* K2Au (Fm-3m), wavelength: 633, thickness: 10: PBE, from the optical spectrum free-carrier plasma energy 2.36 eV